Calculated properties

Task: estimate the r²SCAN result for TiMnBe4 (F-43m, cubic).
Answer: net spin moment 0.2 Bohr magnetons per atom

Q: What does r²SCAN give for Mg2CoH5 (Cmcm)?
A: The net spin moment is 0.0 Bohr magnetons per atom.

Task: estimate the PBEsol result for ZrNi4Rh (F-43m, cubic).
Answer: heat of formation -0.4 eV/atom

Q: What does PBE give for Sr2ScTaO6 (P21/c, monoclinic)?
A: The net spin moment is 0.0 Bohr magnetons per atom.